DFT results

formula	symmetry	functional	remark	result
cubic Np<sub>4</sub>SO<sub>3</sub>	Pm-3m	PBEsol	-	arithmetic mean of the Voigt and Reuss shear moduli 90.99 GPa; E<sub>VRH</sub> 230.0 GPa; highest Gamma-point phonon wavenumber of the calculated cell 447.9 cm-1; maximum local spin moment 3.158 Bohr magnetons; enthalpy of mixing ΔH<sub>mix</sub> from the Fm-3m end members NpS and NpO 167.6 meV/atom; Hill-averaged Poisson ratio 0.264
triclinic Cu<sub>4</sub>CoSnSiS<sub>7</sub>	P1	PBEsol	not the ground state	arithmetic mean of the Voigt and Reuss shear moduli 33.57 GPa; E<sub>VRH</sub> 89.25 GPa; highest Gamma-point phonon wavenumber of the calculated cell 493.6 cm-1; maximum local spin moment 1.916 Bohr magnetons; enthalpy of mixing ΔH<sub>mix</sub> from the C2 end members Cu<sub>4</sub>CoSi<sub>2</sub>S<sub>7</sub> and Cu<sub>4</sub>CoSn<sub>2</sub>S<sub>7</sub> 2.371 meV/atom; Hill-averaged Poisson ratio 0.330
monoclinic Sn<sub>3</sub>AsTe<sub>2</sub>	C2/m	PET-OMat-S (machine-learned potential)	-	arithmetic mean of the Voigt and Reuss shear moduli 21.42 GPa; E<sub>VRH</sub> 55.30 GPa; Hill-averaged Poisson ratio 0.291; polycrystalline longitudinal sound velocity 3.370 km s⁻¹; transverse elastic wave velocity in the polycrystal 1.829 km s⁻¹; Debye temperature from elastic constants 196.3 K
tetragonal MgBePb<sub>2</sub>P<sub>4</sub>	I-4	HSE06	-	arithmetic mean of the Voigt and Reuss shear moduli 35.57 GPa; E<sub>VRH</sub> 90.04 GPa; C<sub>11</sub> 91.76 GPa; C<sub>12</sub> 48.99 GPa; C<sub>13</sub> 47.69 GPa; C<sub>33</sub> 105.0 GPa